Task: estimate the PBE0-D3(BJ) result for the gas-phase reaction InH2(NiPr2) → InH3 + iPrN=CMe2 (remark: not checked against measurements).
Answer: HTS − H_reactants at 298 K, single step 115.9 kJ mol⁻¹ and ΔS‡ (298 K, 1 bar), one step -7 J/(mol K)

Task: estimate the one-shot HSE06 on r2SCAN+rVV10 orbitals and geometries result for a free-standing (100)-cut slab of Pbca TiO₂ (brookite) containing 6 layers of metal atoms (H₂O adsorbed on both surfaces at 3 per 28 Å² each, indexed to lattice parameters 9.2, 5.4 and 5.1 Å) (remark: the same calculation in r2SCAN+rVV10 missed its lab check).
Answer: surface energy (mean of both faces, relative to the crystal and free H2O at 0 K) -0.41 J m⁻² and average adsorption energy E_ads per H₂O molecule, referenced to the clean slab (negative if favourable) -0.803 eV

Task: estimate the HSE06 on r2SCAN geometries result for an H atom (neighbours Zn at 1.61 Å (which has 3 O), In at 2.09 Å (5 O); nearest O at 2.46 and 2.65 Å) at interstitial H (charge -1; as H on metal; nearest metals Zn at 1.6 Å, In at 2.1 Å, Ga at 2.7 Å, Zn at 2.8 Å and In at 3.2 Å) in amorphous phase of In-Ga-Zn-O with 2:1:1 cation stoichiometry (remark: such values missed their lab check, which had only other elements; a learned potential made the glass; usually not the lowest form at this charge).
Answer: quadrupolar coupling C_Q(²H) 0.064 MHz and electric field gradient asymmetry parameter 0.21

Q: What does DFT-r2SCAN give for H interstitial near the Si(001) interface with Si₄O₅N₂ (amorphous Si₄O₅N₂ layer, 1.9 Å away from interface 2, bonded to 1 nitrogen when the charge is +1 and to 1 silicon when it is -1) (remark: one site in one model; its depth differs with its charge; the same calculation in HSE06 missed its lab check)?
A: The U_eff = E(q+1) + E(q−1) − 2E(q) at q = 0 is -0.53 eV.

Q: What does LC-ωPBE-D3(BJ)/SMD//B3LYP-D4 give for Si–Ge bond cleavage in SiH₂(GeH₃)-GeH₃ (a cluster model of SiGe) by HF in aqueous solution (3 extra explicit H2O, [etchant] = 1 M, associative pathway) (remark: this method missed its lab check; ωB97M-V's barriers for Ge and SiGe are far above those from measured etch rates)?
A: The free energy of activation ΔG_act (25 °C, max. rise from reactants or any prior minimum) is 104.0 kJ mol⁻¹ and the decadic logarithm of the Eyring–Polanyi rate per bond in s⁻¹ at 25 °C with etchant at 1 mol dm⁻³ is -5.4.

Q: What does r2SCAN on r2SCAN+rVV10 geometries give for a C atom (in C10H8Co; bonded to 2 C and Co, and to 2 Co of the surface; one of 2 alike) of reacted CoCp2 (split into C10H8Co (on Co) and 2 × H (on Co)) on bare Co(0001) (coverage 1.19 per nm²) (remark: other products may be lower)?
A: The ground-state QTAIM charge of C is -0.29 e, the Bader charge on C in the core-hole state, including the charge of the hole is -1.09 e and the screening electrons gained by the adsorbate with the core hole (Bader count, which overstates charge transfer) is 0.88.

Task: estimate the B2GP-PLYP-D3(BJ)//ωB97X-D3(BJ) result for gaseous SOCl (name: chlorooxosulfur) (remark: not checked against measurements; a ground state's spin is unsure).
Answer: vertical detachment energy of the anion 4.15 eV

Q: What does ωB97X-D3(BJ) give for gaseous [(AlH3)2]⁻ (doublet, rearranged, anion of: aluminium trihydride dimer)?
A: The least positive Hirshfeld spin population of any hydrogen atom is 0.00 and the highest hydrogen atomic spin population (Hirshfeld) is 0.05.

Task: estimate the PBE0-D3(BJ)//ωB97X-D3(BJ) result for the gas-phase dissociative ionization e⁻ + SiMe3Et → SiMe3 + C2H5⁺ + 2 e⁻ (remark: not checked against measurements).
Answer: Eth (thermochemical, 0 K) 11.74 eV

Task: estimate the HISS result for a substitutional Zn impurity at the Si site in β-Si₃N₄ (spin-polarized, total moment 1 μB at charge state -1 and 0 μB at charge state -2) (remark: such barriers missed their lab check, and real ones can be far lower).
Answer: Marcus barrier for hole capture in charge state -2 0.27 eV

Task: estimate the r2SCAN+rVV10 result for a polar o-phase (Pca21) HfO₂ (001) film with 2 layers of metal ions and vacuum on both sides (2 × (2 F in place of one O) on each side of the 26 Å² cell, polar c-axis, sides named by the as-cut polarization direction) (remark: not checked against measurements; the film left that phase as it relaxed, and what it became depends on the search).
Answer: surface excess energy per unit area, averaged over the top and bottom surfaces and referenced to the crystal and free HF and H₂O at 0 K -1.454 J m⁻², total energy referenced to the monoclinic (P21/c) bulk crystal and isolated HF and H₂O at T = 0 K -1143.7 meV per cation and vacuum-level shift on going from the negatively to the positively polarised face 0.00 eV

Q: What does RPBE give for a Si dangling bond back-bonded to three Si atoms near the Al₂O₃/Si(001) interface (0.9 Å into the Si from interface 1, the upper (001) face of Si against Al2O3, total charge 0, reaction: Si• + H2 → Si-H + H) (remark: one path at one site in one model; the bonds that change differ from those named; the released atom ends up bonded, not free; the same calculation in HSE06 missed its lab check)?
A: The ETS − EIS is 0.92 eV, the reverse energy barrier is 1.32 eV and the reaction energy, ΔE is -0.40 eV.